Simulation summary

We ran PBEsol on r²SCAN geometries on vanadium diffusion by exchange with a vacancy in TiSi2 in Cmcm (Ti-site substitution plus Ti vacancy, a < c < b cell convention) (remark: not checked against measurements) and found that its solute–vacancy binding enthalpy at 0 K (positive when the pair is bound) is 0.13 eV.

We ran PBEsol on r²SCAN geometries on Sb migration by the vacancy mechanism in IrSi in Pnma (on Si's site, paired with a vacancy of Si, axes b < a < c) (remark: not checked against measurements) and found that its solute–vacancy binding enthalpy at 0 K (positive when the pair is bound) is 0.47 eV.

When Cd diffusion by exchange with a vacancy in WC in P-6m2 (substitutional on the W site, paired with V_W) is calculated with PBEsol on r²SCAN geometries (remark: not checked against measurements), the solute–vacancy binding enthalpy at 0 K (positive when the pair is bound) is 1.01 eV.

When Ir diffusion by exchange with a vacancy in TaSi2 in P6_222 (substitutional on the Ta site, paired with V_Ta) is calculated with PBEsol on r²SCAN geometries (remark: not checked against measurements), the solute–vacancy binding enthalpy at 0 K (positive when the pair is bound) is 0.37 eV.

We ran r²SCAN on Os diffusion by exchange with a vacancy in TaC in Fm-3m (substitutional on the C site, paired with V_C) (remark: not checked against measurements) and found that its solute–vacancy binding enthalpy at 0 K (positive when the pair is bound) is 0.10 eV.

When W diffusion by exchange with a vacancy in AlIr in Pm-3m (substitutional on the Ir site, paired with V_Ir) is calculated with PBEsol on r²SCAN geometries (remark: not checked against measurements; may not be converged with the cell's size; a structure wasn't relaxed in its final electronic state), the solute–vacancy binding enthalpy at 0 K (positive when the pair is bound) is -0.30 eV.

We ran r²SCAN on Zr diffusion by exchange with a vacancy in Al3Ni2 in P-3m1 (substitutional on the Al site, paired with V_Al) (remark: not checked against measurements; the host rearranges differently round the pair and the lone vacancy; in the lowest pair an atom of Ni has filled the Al vacancy and left its own site empty) and found that its solute–vacancy binding enthalpy at 0 K (positive when the pair is bound) is 0.97 eV.

We ran r²SCAN on Ti diffusion by exchange with a vacancy in Al3Ru2 in I4/mmm (substitutional on the Al site, paired with V_Al) (remark: not checked against measurements; a lower, disordered structure isn't counted) and found that its solute–vacancy binding enthalpy at 0 K (positive when the pair is bound) is -0.03 eV.